{"formula": "MnZnGa2", "sg": "P4/mmm", "xc": "PBEsol", "electronic density of states near the Fermi level (within about 0.4 eV) [states/eV per atom]": 0.344, "max. atomic spin moment ms [μ_B]": 2.939}
{"formula": "Hf8CN4", "sg": "R-3m", "case": "As substituting for N (site 2 of 2), 1 in 8", "xc": "r2SCAN+D3(BJ)-ATM", "remark": "doubtful: it includes the strain energy of another functional's geometry", "substitution energy [eV]": 4.21}
{"formula": "magnesium sulfate", "sg": "F-43m", "xc": "PBEsol", "median ħω of optical transitions [eV]": 12.40}
{"formula": "Be2CuGaTe4", "sg": "I-42m", "xc": "r2SCAN", "a-axis lattice constant [Å]": 5.848, "lattice parameter c [Å]": 11.68}